Simulation summary

compound	space group	system	functional	remark	top zone-centre optical mode [cm⁻¹]	experimental value
YSc2InN4	P4/mmm, no. 123	-	GGA-PBEsol	without LO-TO splitting	522	-
L12 MnNi3	-	biaxial ε_∥ = -1.6%, (001) plane	GGA-PBEsol	without LO-TO splitting	313	-
PdIr7Si4	I-42m	-	HSE06 hybrid DFT	without LO-TO splitting	418	-
FeNi3B2	Fmm2, no. 42	-	r2SCAN meta-GGA	not the ground state; without LO-TO splitting	504	-
PdCu7	Fm-3m	-	r2SCAN meta-GGA	without LO-TO splitting	273	-
Mo2RuIr5Al4	I4/mmm, no. 139	[100] axis strained uniaxially by -1.6%	PET-MAD-S 1.6 (machine-learned potential)	without LO-TO splitting	405	-
Nb4Rh	I4/m, no. 87	-	HISS	without LO-TO splitting	262	-
Rh2CuPb	Fm-3m, no. 225	-	PET-MAD-S 1.6 (machine-learned potential)	without LO-TO splitting	186	-
Ti6Si2C	P-62m, no. 189	-	GGA-PBEsol	without LO-TO splitting	552	-
delafossite RhPdO2	-	-3% strain along [11-20], no Poisson relaxation	HSE06 hybrid DFT	without LO-TO splitting	732	unstrained RhPdO2 (delafossite, R-3m): highest zone-centre phonon = 664 cm⁻¹ (A1g, highest of Raman-active modes only, Raman scattering)
HfSn3S3Se5	P3m1, no. 156	[11-20] axis strained uniaxially by +1.5%	rVV10	without LO-TO splitting	293	-
InNiSn	P4/nmm, no. 129	-	GGA-PBEsol	without LO-TO splitting	190	-